DFT results

formula, functional, remark, result
lone Ti ad-atom on Ag(111), r²SCAN+rVV10, -, "distance to the closest Ag atom at the energetically most favorable site 2.73 angstrom; elevation above the unadsorbed surface's outermost atom at the energetically lowest site 2.07 angstrom; Bader charge at the preferred adsorption site 0.83 e; abs(μ_spin) on the adatom (Hirshfeld, lowest site) 2.45 μB; energy in the hcp hollow less that in the fcc hollow -0.005 eV"
one Mo atom adsorbed on two Ag monolayers grown pseudomorphically on Ru(0001), r²SCAN+rVV10, a lower site may have been missed; the added element's arrangement is assumed, "dTS(ad–Ag), shortest, lowest-barrier hop 2.76 angstrom; perpendicular height at the transition state for the most favourable hop, referenced to the clean surface's highest atom 2.25 angstrom; Bader charge at the transition state for the most favourable hop 0.43 e; abs(ms) of the adatom from Hirshfeld partitioning, saddle point of the lowest-barrier hop 4.52 μB"
single Ru adatom on one pseudomorphic layer of Ag grown on Mo(110), r²SCAN+rVV10, the clean slab's structure differs between functionals; the added element's arrangement is assumed, "dTS(ad–Ag), shortest, lowest-barrier hop 2.61 angstrom; perpendicular height at the transition state for the most favourable hop, referenced to the clean surface's highest atom 2.04 angstrom; Bader charge at the transition state for the most favourable hop 0.12 e; abs(ms) of the adatom from Hirshfeld partitioning, saddle point of the lowest-barrier hop 2.80 μB"